a single gas-phase pair of neutral Ge and Pb atoms (lowest electronic state found, classical scattering by the repulsive part of the potential, Pb striking Ge at rest, by laboratory energy) was studied in scalar-relativistic r2SCAN (remark: not checked against measurements), where its nuclear stopping cross-section Sn(E) at E = 385 eV equals 721 eV Å², its nuclear stopping cross-section Sn(E) at E = 1156 eV equals 1420 eV Å², its nuclear stopping cross-section Sn(E) at E = 3853 eV equals 2720 eV Å² and its nuclear stopping cross-section Sn(E) at E = 11558 eV equals 4480 eV Å². Within scalar-relativistic r2SCAN, a single gas-phase pair of neutral O and Re atoms (lowest electronic state found, classical scattering by the repulsive part of the potential, Re striking O at rest, by laboratory energy) (remark: not checked against measurements) is found to have a nuclear stopping cross-section Sn(E) at E = 1264 eV of 500 eV Å², a nuclear stopping cross-section Sn(E) at E = 3792 eV of 954 eV Å², a nuclear stopping cross-section Sn(E) at E = 12639 eV of 1700 eV Å² and a nuclear stopping cross-section Sn(E) at E = 37916 eV of 2490 eV Å². a single gas-phase pair of neutral Zr and Tc atoms (lowest electronic state found, classical scattering by the repulsive part of the potential, Tc striking Zr at rest, by laboratory energy) was studied in scalar-relativistic r2SCAN (remark: not checked against measurements), where its nuclear stopping cross-section Sn(E) at E = 207 eV equals 453 eV Å², its nuclear stopping cross-section Sn(E) at E = 622 eV equals 923 eV Å², its nuclear stopping cross-section Sn(E) at E = 2073 eV equals 1780 eV Å² and its nuclear stopping cross-section Sn(E) at E = 6220 eV equals 2810 eV Å². Within scalar-relativistic r2SCAN, an isolated pair of neutral Ne and Cr atoms (lowest electronic state found, classical scattering by the repulsive part of the potential, Ne striking Cr at rest, by laboratory energy) (remark: not checked against measurements) is found to have a nuclear stopping cross-section Sn(E) at E = 139 eV of 145 eV Å², a nuclear stopping cross-section Sn(E) at E = 416 eV of 230 eV Å², a nuclear stopping cross-section Sn(E) at E = 1388 eV of 366 eV Å² and a nuclear stopping cross-section Sn(E) at E = 4164 eV of 486 eV Å².